{"formula": "MoCl5 adsorbed on the amorphous HfO2 surface carrying 6.7 OH per square nanometre", "case": "coverage 0.84 per nm², intact", "xc": "RPBE-D3//r2SCAN+rVV10", "remark": "not checked against measurements; one small patch, and a learned potential made the glass; a bond of the surface opens", "adsorption energy, negative when adsorption is favourable [eV]": -2.34}
{"formula": "2,3-dimethyl-1,3-butadiene adsorbed on bare Cu(111)", "case": "coverage 1.14 per nm², intact", "xc": "r2SCAN+rVV10", "remark": "this method missed its lab check", "adsorption energy, negative when adsorption is favourable [eV]": -1.09}
{"formula": "CF2/α-cristobalite SiO2(101), surface groups: 2.4 OSiMe3 nm⁻² + 2.4 OH nm⁻²", "case": "coverage 0.61 per nm², intact", "xc": "r2SCAN+rVV10", "remark": "not checked against measurements; one of several forms of this termination; at best metastable, as a reacted form is lower in r2SCAN+rVV10", "adsorption energy, negative when adsorption is favourable [eV]": -0.42}
{"formula": "WF6 on the bare (110) surface of rutile SnO2", "case": "coverage 0.78 per nm², intact", "xc": "ωB97M-V//r2SCAN+rVV10", "remark": "not checked against measurements; partly dissociated, with a bond stretched by over 18%; depends on the slab's thickness", "adsorption energy, negative when adsorption is favourable [eV]": -1.71}
{"formula": "adsorbed ZrCl4 on the clean p(2×2)-reconstructed Si0.5Ge0.5(100) surface with buckled dimers", "case": "coverage 0.82 per nm², intact", "xc": "RPBE-D3//r2SCAN+rVV10", "remark": "the same calculation in r2SCAN+rVV10 missed its lab check; one random arrangement of the alloy", "adsorption energy, negative when adsorption is favourable [eV]": -1.03}
{"formula": "W(CO)6 on Si(100)-(2×1) where every dimer carries one NH2 on one atom and one H on the other, the NH2 always on the same side of the row", "case": "coverage 0.85 per nm², intact", "xc": "rev-vdW-DF2//r2SCAN+rVV10", "remark": "not checked against measurements", "adsorption energy, negative when adsorption is favourable [eV]": -0.37}
{"formula": "Ti(OiPr)4 adsorbed on bare Ru(0001)", "case": "coverage 0.63 per nm², intact", "xc": "vdW-DF2", "remark": "the same calculation in r2SCAN+rVV10 missed its lab check", "adsorption energy, negative when adsorption is favourable [eV]": -1.73}
{"formula": "Mo(N(CH3)2)4 on the Si termination of Mo3Si(110)", "xc": "rev-vdW-DF2", "remark": "this method missed its lab check; an adsorbed state has a lower form, perhaps behind a barrier", "surface binding energy of the adsorbate, Eb (negative if bound) [eV]": -1.25, "ΔE_form (ref. Mo(s), CH4(g), NH3(g), H2(g)) [eV]": 7.95}
{"formula": "SiHMe3 adsorbed on Mo(110), with half a layer of O in threefold hollows (2×1)", "case": "coverage 0.89 per nm², intact", "xc": "r2SCAN+rVV10", "remark": "not checked against measurements; at best metastable, as a reacted form is lower in r2SCAN+rVV10", "adsorption energy, negative when adsorption is favourable [eV]": -0.94}
{"formula": "EtCOOH adsorbed on bare C54-TiSi2(001)", "case": "coverage 0.64 per nm², intact", "xc": "rev-vdW-DF2", "remark": "not checked against measurements; may include a relaxation of the slab itself; the thin slab distorts; the surface is metastable, as it has a lower form; a bond of the surface opens", "adsorption energy, negative when adsorption is favourable [eV]": -2.05}
{"formula": "clean anatase TiO2(101) with adsorbed SiH2", "case": "coverage 0.86 per nm², intact", "xc": "RPBE-D3//r2SCAN+rVV10", "remark": "not checked against measurements; the gap nearly closes, so it's sensitive to the cell and method", "adsorption energy, negative when adsorption is favourable [eV]": -3.56}
{"formula": "Cr(CO)6 adsorbed on the amorphous Al2O3 surface carrying 7.2 OH per square nanometre", "case": "coverage 0.90 per nm², intact", "xc": "ωB97M-V//r2SCAN+rVV10", "remark": "not checked against measurements; one small patch, and a learned potential made the glass; the surface is metastable, as it has a lower form; a bond of the surface opens", "adsorption energy, negative when adsorption is favourable [eV]": -0.85}
{"formula": "HCl on C(100)-(2×1):H with one H per dimer carbon", "case": "coverage 0.99 per nm², intact", "xc": "r2SCAN+rVV10", "remark": "not checked against measurements", "adsorption energy, negative when adsorption is favourable [eV]": -0.17}
{"formula": "ZnEt2 adsorbed on bare wurtzite ZnO(10-10)", "case": "coverage 0.54 per nm², intact", "xc": "ωB97M-V//r2SCAN+rVV10", "remark": "not checked against measurements; at best metastable, as a reacted form is lower in r2SCAN+rVV10", "adsorption energy, negative when adsorption is favourable [eV]": -1.74}
{"formula": "H2O adsorbed on GaN(10-10), with one F on each top Ga and one H on each top N", "case": "coverage 1.01 per nm², intact", "xc": "RPBE-D3//r2SCAN+rVV10", "remark": "not checked against measurements", "adsorption energy, negative when adsorption is favourable [eV]": -0.61}
{"formula": "CH3CH2CH3 adsorbed on Rh(111)", "xc": "rev-vdW-DF2", "remark": "this method missed its lab check", "surface binding energy of the adsorbate, Eb (negative if bound) [eV]": -0.43, "E_f (vs. CH4(g), H2(g)) [eV]": 0.91}
{"formula": "iPrOH adsorbed on a free monolayer of h-BN", "case": "coverage 0.74 per nm², intact", "xc": "rev-vdW-DF2//r2SCAN+rVV10", "remark": "not checked against measurements", "adsorption energy, negative when adsorption is favourable [eV]": -0.29}
{"formula": "GaCl3 adsorption on fluorinated bixbyite In2O3(111), F coverage 10.1 nm⁻²", "case": "coverage 0.56 per nm², intact", "xc": "ωB97M-V//r2SCAN+rVV10", "remark": "not checked against measurements; one of several forms of this termination; counts from the monomer, though the vapour can be largely dimers; a bond of the surface opens", "adsorption energy, negative when adsorption is favourable [eV]": -2.14}
{"formula": "Co(CH2CHCH2)(CO)3 adsorbed on Co/Si-terminated CoSi(100) precovered with 14.1 Si per nm²", "case": "1.56 nm² cell", "xc": "optB88-vdW//rev-vdW-DF2", "remark": "the same calculation in rev-vdW-DF2 missed its lab check on clean surfaces", "surface binding energy of the adsorbate, Eb (negative if bound) [eV]": -0.74}
{"formula": "F-precovered Ir(111) (5.8 F per nm²) with adsorbed IrF6", "case": "1.03 nm² cell", "xc": "rev-vdW-DF2", "remark": "this method missed its lab check on clean surfaces", "surface binding energy of the adsorbate, Eb (negative if bound) [eV]": -2.22, "adsorption energy penalty vs. the clean surface (positive = weaker binding) [eV]": 0.12}
{"formula": "BCl3 adsorbed on the bare (110) facet of W", "case": "coverage 0.88 per nm², intact", "xc": "rev-vdW-DF2", "remark": "the same calculation in r2SCAN+rVV10 missed its lab check; at best metastable, as a reacted form is lower in r2SCAN+rVV10", "adsorption energy, negative when adsorption is favourable [eV]": -2.10}
{"formula": "Mo(CO)6 on clean Cu2O(111)", "case": "coverage 0.81 per nm², intact", "xc": "rev-vdW-DF2//r2SCAN+rVV10", "remark": "not checked against measurements; partly dissociated, with a bond stretched by over 18%; a bond of the surface opens", "adsorption energy, negative when adsorption is favourable [eV]": -0.84}
{"formula": "H2O on Ge(100)-(2×1) where every dimer carries one OH on one atom and one H on the other, the OH always on the same side of the row", "case": "coverage 0.78 per nm², intact", "xc": "rev-vdW-DF2//r2SCAN+rVV10", "remark": "not checked against measurements", "adsorption energy, negative when adsorption is favourable [eV]": -0.66}
{"formula": "Ti(NMe2)4 adsorbed on bare RuAl(110)", "case": "coverage 1.00 per nm², intact", "xc": "rev-vdW-DF2", "remark": "the same calculation in r2SCAN+rVV10 missed its lab check", "adsorption energy, negative when adsorption is favourable [eV]": -2.54}